DFT results

Crystal  Symmetry  System  Theory  Result
Os-Ru-Rh compound OsRuRh8  P2/m  under biaxial strain of -1% in the (100) plane  r2SCAN  d_max from Os to its first coordination shell 2.690 Å; out-of-plane strain normal to (100) 0.566 %
osmium gallium oxide OsGaO4  P2_1/c  under biaxial strain of +0.5% in the (100) plane  r2SCAN  d_max from Os to its first coordination shell 1.990 Å; out-of-plane strain normal to (100) -0.384 %
Zr-Os-Ru compound Zr8OsRu  P-1  -0.8% [001] uniaxial strain  r2SCAN  d_max from Os to its first coordination shell 2.827 Å; mean transverse normal strain 0.232 %